## Ni$_{2}$YGeP (I4mm, no. 107), neutral P self-interstitial (P$_{\mathrm{i}}$), 25-atom supercell, referenced to the pure elements
DFT (PBEsol) results
defect formation enthalpy ΔH$_{f}$: 3.19 eV

## Rh$_{3}$MgB (Amm2, no. 38), neutral B self-interstitial (B$_{\mathrm{i}}$), 30-atom supercell, referenced to the pure elements
HSE06 hybrid DFT results
remark: doubtful: it includes the strain energy of another functional's geometry
defect formation enthalpy ΔH$_{f}$: -0.49 eV

## W$_{4}$VTiN$_{6}$ (Pm, no. 6), neutral N vacancy (Vac$_{\mathrm{N}}$) (site 1 of 6), 24-atom supercell, referenced to the pure elements
DFT (PBEsol) results
defect formation enthalpy ΔH$_{f}$: 1.74 eV

## BaCa2LaNi (P4/mmm), neutral Ni vacancy, 30-atom cell, from the pure elements
r²SCAN-L results
remark: doubtful: it includes the strain energy of another functional's geometry
defect formation enthalpy ΔH$_{f}$: 0.59 eV

## AlW$_{5}$Ta$_{6}$ (C2/m, no. 12), neutral Ta vacancy (V$_{\mathrm{Ta}}$) (next to 1 Al, 6 Ta and 7 W), 24-atom supercell, referenced to the pure elements
DFT (PBEsol) results
defect formation enthalpy ΔH$_{f}$: 4.70 eV

## Sr3Ta4O12 (Im-3), neutral O interstitial, 38-atom cell, from the pure elements
HSE06 hybrid DFT results
remark: doubtful: it includes the strain energy of another functional's geometry
defect formation enthalpy ΔH$_{f}$: -2.31 eV

## InGa4AlP6 (Pmm2), neutral P vacancy (site 1 of 6), 24-atom cell, from the pure elements
MS0 results
remark: doubtful: it includes the strain energy of another functional's geometry
defect formation enthalpy ΔH$_{f}$: 3.50 eV

## Ag4Al3 (R3), neutral Ag vacancy (site 2 of 2), 28-atom cell, Ag-rich
HSE06 hybrid DFT results
remark: doubtful: it includes the strain energy of another functional's geometry
defect formation enthalpy ΔH$_{f}$: 0.57 eV

## Ir$_{4}$ZrMg$_{3}$ (P4/mmm, no. 123), neutral Mg vacancy (V$_{\mathrm{Mg}}$) (site 1 of 3), 32-atom supercell, referenced to the pure elements
DFT (PBEsol) results
defect formation enthalpy ΔH$_{f}$: 3.90 eV

## Ca3MgO4 (P4/mmm), neutral O vacancy (next to 2 Ca and 4 Mg), 32-atom cell, from the pure elements
r2SCAN meta-GGA results
defect formation enthalpy ΔH$_{f}$: 6.54 eV

## TlKRb$_{2}$I$_{4}$ (P2/m, no. 10), neutral I vacancy (V$_{\mathrm{I}}$) (next to 1 K, 3 Rb and 2 Tl), 32-atom supercell, referenced to the pure elements
HSE06 hybrid DFT results
remark: doubtful: it includes the strain energy of another functional's geometry
defect formation enthalpy ΔH$_{f}$: 3.37 eV

## H$_{2}$ZnSO$_{5}$ (C2/c, no. 15), neutral Zn-on-S antisite (Zn$_{\mathrm{S}}$), 36-atom supercell, referenced to the pure elements
r2SCAN meta-GGA results
defect formation enthalpy ΔH$_{f}$: 9.03 eV

## Tl2O (R-3m), neutral Cu interstitial, 24-atom cell, O-rich
r²SCAN+rVV10 results
remark: doubtful
defect formation enthalpy ΔH$_{f}$: 0.98 eV

## Bi$_{2}$SrO$_{6}$ (P$\bar{3}$1m, no. 162), neutral interstitial H atom (H$_{\mathrm{i}}$), 27-atom supercell, referenced to the pure elements
rSCAN results
remark: doubtful: it includes the strain energy of another functional's geometry
defect formation enthalpy ΔH$_{f}$: -0.81 eV

## ordered Hg$_{0.5}$Zn$_{0.5}$Se (Pmn2$_{1}$, no. 31), neutral Se vacancy (V$_{\mathrm{Se}}$) (next to 1 Hg and 3 Zn), 32-atom supercell, referenced to the pure elements
r2SCAN meta-GGA results
defect formation enthalpy ΔH$_{f}$: 2.09 eV

## AlGa$_{5}$As$_{5}$Sb (Pm, no. 6), neutral Ga self-interstitial (Ga$_{\mathrm{i}}$), 24-atom supercell, referenced to the pure elements
DFT (PBEsol) results
remark: doubtful
defect formation enthalpy ΔH$_{f}$: 2.05 eV

## ZrMgNa$_{2}$Se$_{4}$ (P2/m, no. 10), neutral Se vacancy (V$_{\mathrm{Se}}$) (next to 2 Mg, 3 Na and 1 Zr), 32-atom supercell, referenced to the pure elements
vdW-DF-C09 results
remark: doubtful: it includes the strain energy of another functional's geometry
defect formation enthalpy ΔH$_{f}$: 3.39 eV

## Ge$_{2}$Si$_{7}$C (R3m, no. 160), neutral Si vacancy (V$_{\mathrm{Si}}$) (site 5 of 7), 30-atom supercell, referenced to the pure elements
PET-OMat-S (machine-learned potential) results
defect formation enthalpy ΔH$_{f}$: 1.17 eV

## ordered Sn$_{0.5}$Ge$_{0.25}$Si$_{0.25}$ (P6$_{3}$mc, no. 186), neutral Si-on-Sn antisite (Si$_{\mathrm{Sn}}$) (next to 1 Si and 3 Sn), 32-atom supercell, referenced to the pure elements
r2SCAN meta-GGA results
defect formation enthalpy ΔH$_{f}$: -0.12 eV

## Sn$_{2}$Mg$_{6}$Ba (P4/mmm, no. 123), neutral Sn vacancy (V$_{\mathrm{Sn}}$), 36-atom supercell, referenced to the pure elements
DFT (PBEsol) results
defect formation enthalpy ΔH$_{f}$: 1.50 eV

## Ge7Si5C2 (R3m), neutral Si vacancy (next to 4 Ge), 42-atom cell, from the pure elements
DFT (PBEsol) results
defect formation enthalpy ΔH$_{f}$: 1.02 eV

## TiZrBa$_{2}$O$_{6}$ (Fm$\bar{3}$m, no. 225), neutral interstitial Li atom (Li$_{\mathrm{i}}$), 40-atom supercell, referenced to the pure elements
HSE06 hybrid DFT results
remark: doubtful: it includes the strain energy of another functional's geometry
defect formation enthalpy ΔH$_{f}$: 1.54 eV

## Zn2In2S5, neutral Zn vacancy (site 1 of 2) in a sheet, 36-atom cell, from the pure elements
DFT (PBEsol) results
remark: doubtful: the cell, or its vacuum, may be too small for this result
defect formation enthalpy ΔH$_{f}$: 2.31 eV

## La2Pt2Au (P4/mbm), neutral H interstitial, 30-atom cell, from the pure elements
r2SCAN meta-GGA results
defect formation enthalpy ΔH$_{f}$: -0.24 eV